DFT results

With r2SCAN on r2SCAN+rVV10 geometries, we obtain for a surface Zn atom (bonded to 3 O, and to C of the adsorbate; 0.3 Å above the adsorbate-free surface's top heavy atom) beside the adsorbed product of the step InMe3 → InMe2* + Me* on clean wz-ZnO(10-10) surface (θ = 0.75 nm⁻²) (remark: the product may have lower forms) a Bader charge of Zn (ground state) of 1.08 e and a Bader charge of Zn (with the core hole, counting its charge) of 1.66 e.
With r2SCAN, we obtain for interstitial zinc (Zn(i)) diffusion in IrSi (space group Pnma) (c > a > b) a Bader charge of Zn (at the transition state) of 0.40 e, a magnetic moment of Zn (at the transition state) of 0 μB, a relaxation volume (at the transition state) of 15.3 Å³, a shortest Zn-Si distance (at the transition state) of 2.32 Å and a shortest Zn-Ir distance (at the transition state) of 2.41 Å.
Calculations on zinc diffusing by the vacancy mechanism in TaN (space group P-6m2) (occupying the N lattice site, associated with a missing N atom) with r2SCAN yield a Bader charge of Zn (at the transition state) of -0.93 e, a magnetic moment of Zn (at the transition state) of 0 μB, a relaxation volume (at the transition state) of 13.7 Å³, a shortest Zn-Ta distance (at the transition state) of 2.29 Å and a shortest Zn-N distance (at the transition state) of 2.96 Å.
With r2SCAN, we obtain for an Zn atom inserted into amorphous MgSiO3 (defect charge 0, energetically preferred site of each cell, arithmetic mean over cells) (remark: a learned potential made the glass) a Bader charge of Zn of 0.08 e and a net spin moment of 0.0 μB.
With r2SCAN, we obtain for an Zn atom inserted into amorphous W64B20N16 (initially placed in the largest voids and relaxed, averaged over sites) (remark: a learned potential made the glass) a Bader charge of Zn (at the easiest hop's saddle) of 0.21 e, a Bader volume of Zn (at the easiest hop's saddle) of 11.3 Å³, a magnetic moment of Zn (at the easiest hop's saddle) of 0 μB and a distance from Zn to its nearest atom (at the easiest hop's saddle) of 1.99 Å.
Calculations on zinc at a substitutional site in Re (space group P63/mmc) with r2SCAN yield a Bader charge of Zn of 0.11 e, a magnetic moment of Zn of 0 μB, a relaxation volume of -1.2 Å³ and a shortest Zn-Re distance of 2.74 Å.
Calculations on zinc substituting for titanium in Ti2CN (space group I41/amd) (chemically ordered alloy) with r2SCAN yield a Bader charge of Zn of 1.10 e, a magnetic moment of Zn of 0 μB, a relaxation volume of 1.3 Å³, a shortest Zn-C distance of 2.13 Å and a shortest Zn-N distance of 2.22 Å.